First-principles data

1. Si(100)-(2×1), with one H on each dimer atom, reaction [C4H9O3P]H* + Ru(EtCp)2 → [C4H9O3P]Ru(EtCp)* + EtCpH (Ru(EtCp)2 = bis(ethylcyclopentadienyl)ruthenium) at a full inhibitor layer of butylphosphonic acid (bound by BuPO3H2 + H* → PC4H10O3* + H2; 5.1 per nm²), less one molecule per cell,, 1.18 nm² cell, gas at 10 Pa: transition-state theory on rev-vdW-DF2//r2SCAN+rVV10 (remark: not checked against measurements; with estimated vibrations) activation energy from the local Arrhenius slope for gaseous product desorption at 250 °C 0.93 eV, base-10 logarithm of the product desorption rate constant in s⁻¹ at 250 °C 8.8
2. a-SiO<sub>2</sub> (4.1 OH/nm²), reaction O-H* + HBpin → O-B(pin)* + H2 (HBpin = pinacolborane), 1.45 nm² cell: rev-vdW-DF2//r2SCAN+rVV10 (remark: not checked against measurements; one patch of a glass that a learned potential made; the slab has a lower form) final-state energy with products adsorbed, relative to reactants at infinite separation -0.91 eV, reaction energy between isolated reactants and isolated products -0.84 eV, energy required to desorb the gaseous product 0.07 eV
3. iridium oxide [P4<sub>2</sub>/mnm, tetragonal], neutral vacancy on the O sublattice (V<sub>O</sub>), removed O referred to the pure element: r2SCAN+rVV10 on rescaled r2SCAN geometries (remark: not checked against measurements) defect formation enthalpy ΔH<sub>f</sub> 3.71 eV
4. freestanding (010)-oriented monoclinic HfO<sub>2</sub> (P21/c) thin film with a thickness of 6 cation layers, with 2 × (O replaced by 2 F) on each face per 26 Å² cell: HSE06 on r2SCAN+rVV10 geometries (remark: not checked against measurements) surface energy per unit area (mean of both faces, relative to the crystal and free HF and H2O at 0 K) -1.06 J m⁻², energy measured from bulk monoclinic (P21/c) and reservoirs of free HF and H<sub>2</sub>O at 0 K -291.1 meV per cation, reaction energy ΔE<sub>r</sub> of the pristine film with HF, releasing H<sub>2</sub>O, per O replaced by 2 F (negative if favourable) -2.050 eV, abs(E<sub>vac</sub>(top face) − E<sub>vac</sub>(bottom face)) 0.00 eV, ionisation potential shift relative to the clean slab (measured from the bulk valence band maximum, averaged over the two faces) 0.91 eV
5. gas-phase dissociative ionization e⁻ + LaCl3(OMe2) → LaCl3⁺ + Me2O + 2 e⁻: ωB97M-V//ωB97X-D3(BJ) (remark: not checked against measurements) thermochemical threshold E<sub>th</sub>(0 K) 11.33 eV
6. TiCl4 adsorbed on bare hexagonal La2O3(0001), coverage 0.83 per nm², intact: r2SCAN+rVV10 (remark: not checked against measurements) electronic adsorption energy ΔE<sub>ads</sub>, exothermic negative -2.82 eV
7. reaction Al(EtCp)Cl2* → AlCl2* + (EtCp)* on Al/Co-terminated CoAl(110): harmonic transition-state theory on rev-vdW-DF2 (remark: this method missed its lab check on barriers; the program warned about an electronic state) decadic logarithm of the forward rate coefficient in s⁻¹ at 200 °C 7.2, decadic logarithm of the forward rate coefficient in s⁻¹ at 300 °C 8.3, decadic logarithm of the forward rate coefficient in s⁻¹ at 400 °C 9.1, log10 of the site-normalized backward rate constant in s⁻¹ at unit coverages, 300 °C 9.2, base-10 logarithm of the reactive sticking coefficient at 300 °C 0.0
8. PH adspecies on the Si termination of tetragonal MoSi<sub>2</sub>(112): RPBE//rev-vdW-DF2 (remark: the same calculation in rev-vdW-DF2 missed its lab check) E<sub>form</sub> using PH<sub>3</sub> gas and H<sub>2</sub> gas as references -0.44 eV
9. amorphous TiO2 with 4.1 OH per nm², reaction O-H* + Mo(PhEt)2 → O-Mo(PhEt)(PhEt·H)* (Mo(PhEt)2 = bis(ethylbenzene)molybdenum), 1.46 nm² cell: HSE06-D3(BJ)//r2SCAN+rVV10 (remark: r2SCAN+rVV10 missed its lab check on barriers; a lower path may exist; a spin crossing wasn't calculated; a structure isn't fully relaxed; its electronic state is in doubt; one patch of a glass that a learned potential made; the path was followed in a higher electronic state) ΔE<sub>TS</sub> (vs. separated reactants) -0.05 eV
10. Rh [Fm-3m], (223) surface, unreconstructed, vicinal to (111): DFT (PBEsol) (remark: not checked against measurements) work function 5.09 eV [measured: Rh (fcc, Fm-3m): work function = 4.8 eV (photoelectric)]
11. gas-phase dissociation Zn(O2CH)2⁺ (rearranged) → Zn(O2CH)⁺ + O2CH: ωB97M-V//ωB97X-D3(BJ) (remark: not checked against measurements) D(0 K) 2.27 eV
12. V_O in a-In-Zn-O (In:Zn = 1:1), 162-atom sample no. 1, Fermi level at the conduction band minimum, against ½O2: HSE06 (relaxed in HSE06) (remark: a learned potential made the glass; not checked against measurements) E<sub>form</sub> (q = 0, most stable site) 2.34 eV
13. two-atom system of uncharged Na and Zr in free space, lowest electronic state found, relative to the separate atoms: scalar-relativistic ωB97M-V (remark: not checked against measurements) interatomic potential energy U(r) at r = 0.5 Å 911.3 eV, interatomic potential energy U(r) at r = 0.6 Å 512.4 eV, interatomic potential energy U(r) at r = 0.7 Å 297.9 eV, interatomic potential energy U(r) at r = 0.8 Å 184.3 eV, interatomic potential energy U(r) at r = 0.9 Å 120.9 eV, interatomic potential energy U(r) at r = 1 Å 82.51 eV
14. single Ru adatom on W(110) with Sb in a quarter of its top layer: transition-state theory on r2SCAN+rVV10 (remark: not checked against measurements; the adatom is metastable, as it's lower once it enters or rearranges the surface; the adatom is partly embedded, or the surface buckles under it; the added element's arrangement is assumed; the prefactor is assumed, and may be tenfold off) rate per path of the adatom exchange mechanism with a surface-layer atom at 25 °C 1e+10 s⁻¹, rate per path of the adatom exchange mechanism with a surface-layer atom at 100 °C 3e+10 s⁻¹, rate per path of the adatom exchange mechanism with a surface-layer atom at 250 °C 1e+11 s⁻¹
15. Ir(acac)3 adsorbed on Ir(211), acac: acetylacetonate: rev-vdW-DF2 nearest surface Ir distance from adsorbate C 2.15 Å, nearest surface Ir distance from adsorbate O 2.08 Å, longest C-C bond length in the adsorbate 1.50 Å, largest Ir-O bond length inside the adsorbate 2.04 Å, largest C-O bond length inside the adsorbate 1.41 Å
16. aqueous cleavage of the Zr-O bond of Zr(OH)3-OSi(OH)3 (a cluster model of a silicate of Zr) by water, 3 further explicit waters, in pure water, hydrolysis: ωB97M-V/SMD//B3LYP-D4 (remark: this method missed its lab check; the metal has fewer neighbors than in many solids, so may react far more easily than its film; the metal may hold too few waters; ωB97M-V's barriers on metals are below measured ones; forms with a further bridge, which can be much lower, were left out) gas-phase electronic energy component of the Gibbs free energy of activation at 25 °C 49.8 kJ/mol, contribution of implicit solvation to the free energy of activation at 25 °C 2.9 kJ/mol, zero-point correction to the Gibbs free energy barrier at 25 °C -1.8 kJ/mol, thermal enthalpy contribution to the Gibbs free energy of activation at 25 °C -4.0 kJ/mol, −TΔ‡S (25 °C) 7.8 kJ/mol